Cd4SeTe3 [P3m1], +2% biaxial strain in the (0001) plane, other dimensions held; MACE-MPA-0 (machine-learned potential); wavenumber of the lowest-lying optical phonon at the Brillouin zone centre (negative if imaginary) 24.96 1/cm
In$_3$Sn [I4/mmm]; GGA-PBEsol; wavenumber of the lowest-lying optical phonon at the Brillouin zone centre (negative if imaginary) 49.69 1/cm
Mg$_3$GaAs [Pm$\bar{3}$m]; GGA-PBEsol; wavenumber of the lowest-lying optical phonon at the Brillouin zone centre (negative if imaginary) -109.7 1/cm
FePd6Au [P4/mmm]; EAM (force field); wavenumber of the lowest-lying optical phonon at the Brillouin zone centre (negative if imaginary) 86.84 1/cm